Simulation summary

formula  theory  separation work [J/m^2]  minimum atom–atom distance between film and substrate [Å]  interface dipole [eV]
CrGeTe3 (0001) [R-3] on TlSe (110) [I4/mcm]  r2SCAN+rVV10  0.24  3.76  0.17
BaMg2Bi2 (10-11) [P-3m1] on RuGa2 (111) [Fddd]  r2SCAN+rVV10  1.26  2.68  -1.26